Calculated properties

formula, symmetry, case, method, stress under hydrostatic tension at 0.8% mean linear strain [GPa], stress under hydrostatic tension at 2% mean linear strain [GPa], stress under hydrostatic tension at 4% mean linear strain [GPa], stress under hydrostatic tension at 6% mean linear strain [GPa], stress under hydrostatic tension at 8% mean linear strain [GPa], stress under hydrostatic tension at 10% mean linear strain [GPa]
cubic CdTe, "F4̄3m, No. 216", hydrostatic tensile loading, DFT-PBEsol, 0.94, 2.13, 3.67, 4.75, 5.47, 5.93